Compound & System & Theory & Remark & Result \\
\hline
amorphous In-Ga-Zn oxide (In:Ga:Zn = 4:2:3) & Zn atom (bonded to 5 O at 1.99 to 2.14 Å), defect-free, quenched sample 1 & HSE06 on r²SCAN geometries & such values missed their lab check; a learned potential made the glass & quadrupole coupling C_Q of ⁶⁷Zn -10.3 MHz \\
amorphous In-Ga-Zn-O (In:Ga:Zn = 1:1:4) & Zn atom (bonded to 4 O; 3.39 Å from the defect) at an O vacancy holding one H (charge +1; as H on metal; the missing O was bonded to 1 In, 1 Ga and 2 Zn; nearest metals Ga at 1.9 Å, Zn at 2.0 Å, In at 2.5 Å, Zn at 2.6 Å and Zn at 3.3 Å) & DFT (r2SCAN) & such values missed their lab check; a learned potential made the glass & quadrupole coupling C_Q of ⁶⁷Zn 25.0 MHz; field-gradient asymmetry η 0.47 \\
amorphous InGaZnO4 of low density (5.24 g/cm³) & Zn atom (bonded to 4 O; 2.44 Å from the defect) at interstitial H (charge -1; as a hydroxyl; nearest metals Zn at 2.4 Å, In at 2.7 Å, Zn at 2.8 Å, In at 2.9 Å and In at 2.9 Å) & LAK on r²SCAN geometries & such values missed their lab check; a learned potential made the glass; it may ionize in a larger cell; metals trap two of the electrons, and in HSE06 such forms are almost never as stable as charge +1 & quadrupole coupling C_Q of ⁶⁷Zn 24.8 MHz \\
amorphous In-Ga-Zn-O (In:Ga:Zn = 1:3:6) & Zn atom (bonded to 4 O at 1.93 to 2.22 Å), pristine, quenched model 4 & r²SCAN with semicore states & such values missed their lab check; a learned potential made the glass & quadrupole coupling C_Q of ⁶⁷Zn 38.7 MHz \\
amorphous In-Ga-Zn-O (In:Ga:Zn = 1:3:2) & Zn atom (bonded to 6 O at 2.02 to 2.33 Å), pristine, quenched model 2 & HSE06 on r²SCAN geometries & such values missed their lab check; a learned potential made the glass & quadrupole coupling C_Q of ⁶⁷Zn 11.2 MHz \\
amorphous Ga-Zn mixed oxide with a molar Ga-to-Zn ratio of 1:2 & Zn atom (bonded to 4 O at 1.90 to 2.03 Å), pristine, quenched model 2 & DFT (r2SCAN) & such values missed their lab check; a learned potential made the glass & quadrupole coupling C_Q of ⁶⁷Zn 20.2 MHz; field-gradient asymmetry η 0.78 \\
amorphous Ga-Zn mixed oxide with a molar Ga-to-Zn ratio of 1:5 & Zn atom (bonded to 4 O at 1.96 to 2.17 Å), pristine, quenched model 1 & LAK on r²SCAN geometries & such values missed their lab check; a learned potential made the glass; the sign means little, as η is near 1 & quadrupole coupling C_Q of ⁶⁷Zn -15.0 MHz \\
amorphous In-Ga-Zn-O (In:Ga:Zn = 2:1:1) & Zn atom (neighbours O at 1.96, 2.00, 2.07, 2.14 and 2.15 Å; nearest metal In at 2.96 Å; 2.23 Å from the defect) at an O vacancy (charge +2; the missing O was bonded to 2 In, 1 Ga and 1 Zn; nearest metals Zn at 2.2 Å, Ga at 2.4 Å, In at 2.4 Å, In at 2.6 Å and Zn at 3.5 Å) & HSE06 on r²SCAN geometries & such values missed their lab check; a learned potential made the glass & quadrupole coupling C_Q of ⁶⁷Zn 20.3 MHz; field-gradient asymmetry η 0.88 \\
amorphous In-Ga-Zn-O (In:Ga:Zn = 1:1:2) & Zn atom (bonded to 5 O; 3.48 Å from the defect) at an O vacancy (charge +2; the missing O was bonded to 2 In and 2 Zn; nearest metals Zn at 1.7 Å, In at 2.6 Å, Ga at 3.0 Å, Zn at 3.1 Å and Zn at 3.2 Å) & HSE06 on r²SCAN geometries & such values missed their lab check; a learned potential made the glass; includes a lasting rearrangement of the glass & quadrupole coupling C_Q of ⁶⁷Zn 36.0 MHz \\
amorphous In-Ga-Zn oxide (In:Ga:Zn = 4:1:1) & Zn atom (bonded to 4 O at 1.89 to 2.06 Å), defect-free, quenched sample 3 & HSE06 on r²SCAN geometries & such values missed their lab check; a learned potential made the glass & quadrupole coupling C_Q of ⁶⁷Zn -23.4 MHz \\
amorphous In-Zn oxide (In:Zn = 1:5) & Zn atom (bonded to 5 O; 3.31 Å from the defect) at interstitial H (charge -1; as H on metal; nearest metals Zn at 1.6 Å, Zn at 1.7 Å, Zn at 2.4 Å, Zn at 2.6 Å and Zn at 3.1 Å) & HSE06 on r²SCAN geometries & such values missed their lab check; a learned potential made the glass; usually not the lowest form at this charge & quadrupole coupling C_Q of ⁶⁷Zn 22.4 MHz \\
amorphous In-Zn mixed oxide with a molar In-to-Zn ratio of 1:1 & Zn atom (bonded to 4 O; 3.38 Å from the defect) at an O vacancy (charge +2; the missing O was bonded to 1 In and 3 Zn; nearest metals Zn at 2.0 Å, Zn at 2.2 Å, Zn at 2.5 Å, In at 2.6 Å and Zn at 3.4 Å) & LAK on r²SCAN geometries & such values missed their lab check; a learned potential made the glass & quadrupole coupling C_Q of ⁶⁷Zn -27.8 MHz \\
amorphous In-Ga-Zn-O (In:Ga:Zn = 5:1:3) & Zn atom (bonded to 5 O at 2.01 to 2.14 Å), pristine, quenched model 2 & LAK on r²SCAN geometries & such values missed their lab check; a learned potential made the glass & quadrupole coupling C_Q of ⁶⁷Zn 16.3 MHz \\
amorphous In-Zn mixed oxide with a molar In-to-Zn ratio of 1:3 & Zn atom (bonded to 4 O; 3.54 Å from the defect) at interstitial H (charge +1; as a hydroxyl; nearest metals Zn at 2.3 Å, Zn at 2.4 Å, Zn at 2.5 Å, Zn at 2.6 Å and Zn at 2.7 Å) & LAK on r²SCAN geometries & such values missed their lab check; a learned potential made the glass; the sign means little, as η is near 1 & quadrupole coupling C_Q of ⁶⁷Zn 18.9 MHz \\
amorphous In-Ga-Zn oxide (In:Ga:Zn = 3:1:1) & Zn atom (bonded to 5 O; to 4 O without the defect; 2.97 Å from the defect) at interstitial H (charge -1; as a hydroxyl; nearest metals Ga at 2.4 Å, Zn at 2.7 Å, Ga at 2.8 Å, Zn at 2.8 Å and Zn at 3.0 Å) & DFT (r2SCAN) & such values missed their lab check; a learned potential made the glass; it may ionize in a larger cell; metals trap two of the electrons, and in HSE06 such forms are almost never as stable as charge +1; includes a lasting rearrangement of the glass & quadrupole coupling C_Q of ⁶⁷Zn 25.6 MHz; field-gradient asymmetry η 0.49 \\
amorphous In-Ga-Zn-O (In:Ga:Zn = 2:2:1) & Zn atom (bonded to 4 O; 3.15 Å from the defect) at interstitial H (charge -1; as H on metal; nearest metals In at 1.9 Å, In at 2.0 Å, Zn at 2.5 Å, Ga at 2.7 Å and Zn at 3.1 Å) & HSE06 on r²SCAN geometries & such values missed their lab check; a learned potential made the glass; usually not the lowest form at this charge; includes a lasting rearrangement of the glass & quadrupole coupling C_Q of ⁶⁷Zn 20.9 MHz \\